First-principles data

Calculations on an extra Sb atom in amorphous Si2N2O (charge 0, mean over cells) with r2SCAN+rVV10 on r2SCAN geometries (remark: not checked against measurements; a learned potential made the glass; the guest binds to a flaw of the glass in some cells) yield a migration energy barrier to a distance of 10 Å, referenced to the lowest site of 3.97 eV.
With HSE06 on r2SCAN geometries, we obtain for an interstitial Cu atom in borosilicate glass with a B:Si ratio of 4:15 (charge +1, mean over cells) (remark: not checked against measurements; the glass is a bond-switching model) a migration energy barrier to a distance of 10 Å, referenced to the lowest site of 0.79 eV.
Calculations on an additional Ge atom in F-doped silica glass (SiOF) with 7% F (charge +1, mean over cells) with r2SCAN+rVV10 on r2SCAN geometries (remark: not checked against measurements; the glass is a bond-switching model) yield a migration energy barrier to a distance of 10 Å, referenced to the lowest site of 0.70 eV.
Calculations on an isolated La atom dissolved in a-SiOC (9% C, no H) (charge +1, mean over cells) with r2SCAN (remark: not checked against measurements; the glass is a bond-switching model; an electronic state is unsure; a lower path may be missing; charge or spin leaves the guest in some cells) yield a migration energy barrier to a distance of 10 Å, referenced to the lowest site of 3.30 eV.
Calculations on an extra Cu atom in amorphous SiO2 (charge +1, mean over cells) with PBEsol on r2SCAN geometries (remark: the same calculation in r2SCAN missed its lab check; a learned potential made the glass) yield a migration energy barrier to a distance of 10 Å, referenced to the lowest site of 0.78 eV.
Calculations on cobalt interstitial in amorphous InGaZnO4 (charge +2, mean over cells) with PBEsol on r2SCAN geometries (remark: not checked against measurements; a learned potential made the glass; an electronic state is unsure) yield a migration energy barrier to a distance of 10 Å, referenced to the lowest site of 2.14 eV.
With PBEsol on r2SCAN geometries, we obtain for an extra Na atom in hydrogenated amorphous carbon (a-C:H) with 36% H (charge +1, mean over cells) (remark: not checked against measurements; the glass is a bond-switching model) a migration energy barrier to a distance of 10 Å, referenced to the lowest site of 0.83 eV.
Calculations on aluminum interstitial in amorphous Na2Si2O5 (charge +3, mean over cells) with DD-PBE0 on r2SCAN geometries (remark: not checked against measurements; a learned potential made the glass; a lower path may be missing) yield a migration energy barrier to a distance of 10 Å, referenced to the lowest site of 4.05 eV.
With r2SCAN+rVV10 on r2SCAN geometries, we obtain for an extra Ca atom in amorphous silicon oxycarbide with 9% C and no H (charge +2, mean over cells) (remark: not checked against measurements; the glass is a bond-switching model) a migration energy barrier to a distance of 10 Å, referenced to the lowest site of 1.59 eV.
Calculations on a single K interstitial in amorphous SiO2 containing one OH group for every six Si atoms (charge +1, mean over cells) with r2SCAN+rVV10 on r2SCAN geometries (remark: not checked against measurements; the glass is a bond-switching model) yield a migration energy barrier to a distance of 10 Å, referenced to the lowest site of 0.84 eV.
With DD-PBE0 on r2SCAN geometries, we obtain for an extra Zn atom in organosilicate glass (SiCOH) with one methyl group to each Si (charge 0, mean over cells) (remark: not checked against measurements; the glass is a bond-switching model; a lower path may be missing) a migration energy barrier to a distance of 10 Å, referenced to the lowest site of 1.46 eV.
With r2SCAN+rVV10 on r2SCAN geometries, we obtain for ruthenium interstitial in amorphous GeSe2 (charge 0, mean over cells) (remark: not checked against measurements; a learned potential made the glass; a saddle is unconfirmed; the guest binds to a flaw of the glass in some cells; an electronic state is unsure; a lower path may be missing) a migration energy barrier to a distance of 10 Å, referenced to the lowest site of 3.18 eV.
With HSE06 on r2SCAN geometries, we obtain for aluminum interstitial in amorphous Al2SiO5 (charge 0, mean over cells) (remark: not checked against measurements; a learned potential made the glass; a lower path may be missing) a migration energy barrier to a distance of 10 Å, referenced to the lowest site of 2.95 eV.
Calculations on an extra Mo atom in amorphous Si4O5N2 (charge +1, mean over cells) with HSE06 on r2SCAN geometries (remark: not checked against measurements; a learned potential made the glass; a saddle is unconfirmed; an electronic state is unsure) yield a migration energy barrier to a distance of 10 Å, referenced to the lowest site of 2.39 eV.
Calculations on an extra Co atom in amorphous GeSe2 (charge +1, mean over cells) with HSE06 on r2SCAN geometries (remark: not checked against measurements; a learned potential made the glass; the guest binds to a flaw of the glass in some cells) yield a migration energy barrier to a distance of 10 Å, referenced to the lowest site of 0.96 eV.
With HSE06 on r2SCAN geometries, we obtain for an interstitial Ru atom in borosilicate glass with a B:Si ratio of 4:15 (charge 0, mean over cells) (remark: not checked against measurements; the glass is a bond-switching model) a migration energy barrier to a distance of 10 Å, referenced to the lowest site of 0.98 eV.
With r2SCAN, we obtain for an interstitial Mo atom in hydrogenated amorphous carbon (a-C:H) containing 36 at.% H (charge 0, mean over cells) (remark: not checked against measurements; the glass is a bond-switching model; an electronic state is unsure; a lower path may be missing) a migration energy barrier to a distance of 10 Å, referenced to the lowest site of 4.39 eV.
With r2SCAN+rVV10 on r2SCAN geometries, we obtain for calcium interstitial in amorphous Al2O3 (charge +2, mean over cells) (remark: not checked against measurements; a learned potential made the glass; may be too low, as a lower state was found) a migration energy barrier to a distance of 10 Å, referenced to the lowest site of 4.05 eV.
With PBEsol on r2SCAN geometries, we obtain for an added Ir atom in a-SiCN:H (H content 39 at.%) (charge +1, mean over cells) (remark: not checked against measurements; the glass is a bond-switching model; a lower path may be missing) a migration energy barrier to a distance of 10 Å, referenced to the lowest site of 4.09 eV.
Calculations on an additional Al atom in F-doped silica glass (SiOF) with 7% F (charge 0, mean over cells) with DD-PBE0 on r2SCAN geometries (remark: not checked against measurements; the glass is a bond-switching model; charge or spin leaves the guest in some cells) yield a migration energy barrier to a distance of 10 Å, referenced to the lowest site of 2.72 eV.
Calculations on an extra Cu atom in borophosphosilicate glass with 3 B and 2 P per 14 Si (charge 0, mean over cells) with r2SCAN+rVV10 on r2SCAN geometries (remark: not checked against measurements; the glass is a bond-switching model; charge or spin leaves the guest in some cells) yield a migration energy barrier to a distance of 10 Å, referenced to the lowest site of 1.11 eV.
Calculations on potassium interstitial in amorphous Y2O3 (charge +1, mean over cells) with r2SCAN (remark: not checked against measurements; a learned potential made the glass) yield a migration energy barrier to a distance of 10 Å, referenced to the lowest site of 3.45 eV.
Calculations on an extra Au atom in hydrogenated amorphous silicon, with 10% H (charge 0, mean over cells) with PBEsol on r2SCAN geometries (remark: not checked against measurements; a learned potential made the glass; charge or spin leaves the guest in some cells; a saddle is unconfirmed; a lower path may be missing) yield a migration energy barrier to a distance of 10 Å, referenced to the lowest site of 1.47 eV.
With r2SCAN, we obtain for an extra Cu atom in organosilicate glass (SiCOH) with one methyl group to each Si (charge +1, mean over cells) (remark: not checked against measurements; the glass is a bond-switching model; a saddle is unconfirmed) a migration energy barrier to a distance of 10 Å, referenced to the lowest site of 0.96 eV.
With PBEsol on r2SCAN geometries, we obtain for a single La interstitial in amorphous SiO2 containing one OH group for every six Si atoms (charge +1, mean over cells) (remark: not checked against measurements; the glass is a bond-switching model; charge or spin leaves the guest in some cells; a saddle is unconfirmed; a lower path may be missing) a migration energy barrier to a distance of 10 Å, referenced to the lowest site of 4.81 eV.
Calculations on potassium interstitial in amorphous InGaZnO4 (charge +1, mean over cells) with r2SCAN+rVV10 on r2SCAN geometries (remark: not checked against measurements; a learned potential made the glass; a lower path may be missing) yield a migration energy barrier to a distance of 10 Å, referenced to the lowest site of 3.04 eV.
Calculations on an extra Ga atom in amorphous Al2O3 (charge +1, mean over cells) with r2SCAN (remark: not checked against measurements; a learned potential made the glass; a lower path may be missing) yield a migration energy barrier to a distance of 10 Å, referenced to the lowest site of 3.77 eV.
With r2SCAN, we obtain for lanthanum interstitial in amorphous ZrO2 (charge +3, mean over cells) (remark: not checked against measurements; a learned potential made the glass; a lower path may be missing; a saddle is unconfirmed) a migration energy barrier to a distance of 10 Å, referenced to the lowest site of 6.76 eV.
Calculations on an extra Sb atom in organosilicate glass (SiCOH) with one methyl group to each Si (charge 0, mean over cells) with r2SCAN+rVV10 on r2SCAN geometries (remark: not checked against measurements; the glass is a bond-switching model; an electronic state is unsure) yield a migration energy barrier to a distance of 10 Å, referenced to the lowest site of 2.05 eV.
With PBEsol on r2SCAN geometries, we obtain for an extra Ba atom in amorphous Si3N4 (charge 0, mean over cells) (remark: not checked against measurements; a learned potential made the glass; the guest binds to a flaw of the glass in some cells; a lower path may be missing) a migration energy barrier to a distance of 10 Å, referenced to the lowest site of 7.39 eV.
With HSE06 on r2SCAN geometries, we obtain for an added aluminum atom in sp²-hybridized amorphous BN (charge +1, mean over cells) (remark: not checked against measurements; the glass is a bond-switching model; an electronic state is unsure; may be too low, as a lower state was found; a lower path may be missing) a migration energy barrier to a distance of 10 Å, referenced to the lowest site of 5.16 eV.
With PBEsol on r2SCAN geometries, we obtain for nickel interstitial in amorphous Si3N4 (charge +1, mean over cells) (remark: not checked against measurements; a learned potential made the glass; the guest binds to a flaw of the glass in some cells; a lower path may be missing) a migration energy barrier to a distance of 10 Å, referenced to the lowest site of 2.14 eV.